Simulation summary

Calculations on In3Li in Pm-3m (lattice fixed to that of In3Ga) with r2SCAN meta-GGA yield a theoretical band gap of 0.0 eV.
Calculations on bct elemental silicon in I4/mmm (at 4 GPa) with SCC-DFTB (tight binding) yield a theoretical band gap of 1.6 eV. Experimentally, Si (phase not stated) at ambient pressure has a band gap of 1.12 eV (indirect, intrinsic).